Task: estimate the DFT-HSE06 result for Mg substituting for C in 4H-CSi in P63mc (4H, Mg_C(k), q = 0, relaxed to an off-site Mg_i–V_C-like geometry) (remark: from a small supercell, whose images affect the defect strongly).
Answer: Mg–Si distance for the 3rd nearest Si atom among the neighbors of Mg and of its initial site 2.27 Å, Mg–Si stretching force constant for the 3rd nearest Si among the neighbors of Mg and of its initial site 11.7 eV/Å², Mg–Si distance (4th nearest Si among the neighbors of Mg and of its original site) 2.74 Å and Mg–Si stretching force constant for the 4th nearest Si among the neighbors of Mg and of its initial site 2.6 eV/Å²